DFT results

GaLa3O6 [Cmc21], Ga self-interstitial (Ga_i), growth conditions most conducive to defect formation / r²SCAN with HSE06 band edges (remark: further charges may be stable) / formation energy (charge +3, Fermi level at VBM) -5.72 eV / formation energy (charge +2, Fermi level at VBM) -2.57 eV / formation energy (charge +1, Fermi level at VBM) 0.18 eV / formation energy (charge 0, Fermi level at VBM) 4.34 eV / formation energy (charge -1, Fermi level at VBM) 8.41 eV / formation energy (charge -2, Fermi level at VBM) 12.44 eV